| compound | space group | theory | remark | energy relative to the P1 structure [meV/atom] |
|---|---|---|---|---|
| ZrSeTe | P3m1 | DFT (LDA) | doubtful: it includes the strain energy of another functional's geometry | -8.09 |
| stishovite (SiO2) | - | DFT-PBEsol | doubtful | 24.96 |
| SeO2 | Fm-3m, No. 225 | RPA@r2SCAN | doubtful: it includes the strain energy of another functional's geometry | 788.6 |
| TeSe | P6_3/mmc, No. 194 | hybrid DFT (HSE06) | doubtful: it includes the strain energy of another functional's geometry | 295.4 |
| AlSe2 | P-3m1, No. 164 | SevenNet-0 (machine-learned potential) | doubtful: it includes the strain energy of another functional's geometry | 107.3 |
| MoSeTe | P-3m1, No. 164 | rev-vdW-DF2 | - | -41.44 |